According to r2SCAN ΔSCF on r2SCAN+rVV10 geometries, a surface Rh atom (bonded to 2 H and 9 Rh; level with the adsorbate-free surface's top heavy atom) beside reacted H2 (split into 2 × H (on Rh)) on clean (111) surface of rhodium (coverage 1.01 per nm²) (remark: other products may be lower) has a core-level Rh 3d5/2 binding energy (from the Fermi level, calibrated to one measured line) of 306.84 eV, a core-level Rh 3d5/2 binding-energy shift (relative to the substrate's own line) of -0.38 eV, an initial-state part of the Rh 3d5/2 shift (relative to the substrate's own line) of -0.45 eV and a final-state (screening) part of the Rh 3d5/2 shift (relative to the substrate's own line) of 0.07 eV.